Simulation summary

With PET-MAD-S 1.6 (machine-learned potential), we obtain for CHfNNb in P-6m2 a C44 of 135.5 GPa, a Voigt-Reuss-Hill Poisson ratio ν_VRH of 0.235, an isotropic aggregate VP of 6.645 km/s, a vt (polycrystal) of 3.909 km/s and a Debye temperature ΘD from the average sound velocity of 571.8 K.

With PET-OMat-S (machine-learned potential), we obtain for AgCuInTe4Tl in I-4 a C44 of 21.34 GPa, a Voigt-Reuss-Hill Poisson ratio ν_VRH of 0.324, an isotropic aggregate VP of 3.020 km/s, a vt (polycrystal) of 1.542 km/s and a Debye temperature ΘD from the average sound velocity of 159.3 K.

With SevenNet-l3i5 (machine-learned potential), we obtain for C4NbTa2V in P4/mmm a C44 of 108.1 GPa, a Voigt-Reuss-Hill Poisson ratio ν_VRH of 0.298, an isotropic aggregate VP of 7.196 km/s, a vt (polycrystal) of 3.858 km/s and a Debye temperature ΘD from the average sound velocity of 578.5 K.

With PET-MAD-S 1.6 (machine-learned potential), we obtain for N2SiZn in I-42d a C44 of 176.7 GPa, a Voigt-Reuss-Hill Poisson ratio ν_VRH of 0.253, an isotropic aggregate VP of 8.622 km/s, a vt (polycrystal) of 4.960 km/s and a Debye temperature ΘD from the average sound velocity of 755.4 K.

Calculations on C6Si5W in P3m1 with PET-OMat-S (machine-learned potential) yield a C44 of 105.7 GPa, a Voigt-Reuss-Hill Poisson ratio ν_VRH of 0.234, an isotropic aggregate VP of 8.871 km/s, a vt (polycrystal) of 5.228 km/s and a Debye temperature ΘD from the average sound velocity of 778.0 K.

Calculations on InGa4AlSb6 in P3m1 with DFT-PBEsol yield a C44 of 24.57 GPa, a Voigt-Reuss-Hill Poisson ratio ν_VRH of 0.269, a Vickers hardness (empirical model) of 4.093 GPa, an isotropic aggregate VP of 3.994 km/s, a vt (polycrystal) of 2.247 km/s and a Debye temperature ΘD from the average sound velocity of 240.4 K.

With DFT-PBEsol, we obtain for CuInMg in F-43m a C44 of 24.56 GPa, a Voigt-Reuss-Hill Poisson ratio ν_VRH of 0.318, an isotropic aggregate VP of 4.186 km/s, a vt (polycrystal) of 2.161 km/s and a Debye temperature ΘD from the average sound velocity of 266.7 K.

Calculations on NbTa3W2 in P4/mmm with PET-OMat-S (machine-learned potential) yield a C44 of 41.25 GPa, a Voigt-Reuss-Hill Poisson ratio ν_VRH of 0.395, an isotropic aggregate VP of 4.157 km/s, a vt (polycrystal) of 1.734 km/s and a Debye temperature ΘD from the average sound velocity of 225.1 K.